Computed values

We ran r2SCAN+rVV10 on a free-standing (101) film of 5 cation layers cut from tetragonal (P42/nmc) Hf0.5Zr0.5O2 (indexed on a 3.6 × 3.6 × 5.2 Å cell, Hf and Zr in alternate planes, with 1 HF taken up on each face per 45 Å² cell) (remark: not checked against measurements) and found that its surface stress along the 7.16 Å cell edge (tensile positive) is 2.02 N/m, its surface stress in the in-plane direction orthogonal to the 7.16 Å edge of the surface cell (positive values tensile) is 3.32 N/m and its shear surface stress abs(f12) (axis 1 along the 7.16 Å lattice vector) is 0.20 N/m.